1. Ni1 Si2 W1 (Cm, no. 8): PBEsol bulk modulus 217 GPa
2. N1 Zn1 (F-43m, no. 216): PBEsol density of states within about 0.2 eV of the Fermi level 0.753 states/eV per atom, mean Fermi velocity 4.641 10⁵ m/s
3. Mg2 S1 Te1 (R3m, no. 160), [1-100]–[0001] shear strain: +1.5%: r²SCAN (remark: without LO-TO splitting) top optical phonon 373 cm⁻¹
4. orthorhombic CsPbBr3 (Pnma), -0.8% uniaxial strain along [001]: PBEsol (remark: without LO-TO splitting) top optical phonon 146 cm⁻¹
5. Co2 Si4 V1 W1 Zr2 (C222, no. 21): HSE06 (remark: doubtful) volume 15.2 Å³ per atom
6. La2 Pt1 Ru1 Si6 (Amm2, no. 38): PET-OMat-S (machine-learned potential) bulk modulus 113 GPa
7. O6 Pb3 Sn1 (R-3, no. 148), at a pressure of 6 GPa: PBEsol0 volume 13.3 Å³ per atom
8. La1 Sn1 Zn1 (I4/mmm, no. 139): PBEsol elastic constant C44 20.70 GPa, Drude plasma energy (mean over directions) 2.982 eV, Drude plasma energy (in the basal plane) 3.247 eV, Drude plasma energy (along c) 2.363 eV, resistivity times mean free path, ρλ (mean over directions) 23.36 10⁻¹⁶ Ω m², resistivity times mean free path, ρλ (in the basal plane) 21.64 10⁻¹⁶ Ω m²
9. CaLuRh2 (P4/mmm): PBEsol shear modulus (Hill average) 44.34 GPa, Young's modulus (Hill average) 115.6 GPa, elastic constant C11 166.5 GPa, elastic constant C12 69.94 GPa, elastic constant C13 65.82 GPa, elastic constant C33 146.6 GPa
10. Ga3 N7 Sc4 (R-3m, no. 166): PBEsol lowest optical phonon at the zone centre (negative if imaginary) 77.24 cm⁻¹
11. Nb2MoW (Imm2): vdW-DF3-opt2 (remark: doubtful: it includes the strain energy of another functional's geometry) energy of mixing from NbW and NbMo in the Fd-3m structure -0.827 meV/atom
12. C2 Mo1 N4 Nb4 W1 (Cm, no. 8): PBEsol density of states within about 0.4 eV of the Fermi level 0.207 states/eV per atom, shear modulus (Hill average) 226.7 GPa, Young's modulus (Hill average) 557.7 GPa, highest zone-centre vibration of the computed cell 679.3 cm⁻¹, energy of mixing from Nb2WCN2 and Nb2MoCN2 in the Amm2 structure -1.090 meV/atom, Poisson's ratio (Hill average) 0.230
13. SrZn2GaGe (I4mm): PBEsol (remark: without LO-TO splitting) top optical phonon 223 cm⁻¹
14. Al3 As1 In1 P2 Sb1 (P1, no. 1): PBEsol (remark: doubtful) static permittivity 12.8
15. Co2 P2 S1 Se1 (P21, no. 4): r²SCAN calculated band gap 1.22 eV
16. As1 Cu1 F1 Sr1 (P4/nmm, no. 129), [100]–[001] shear strain: +2.25%: SevenNet-0 (machine-learned potential) lowest optical phonon at the zone centre (negative if imaginary) 56.46 cm⁻¹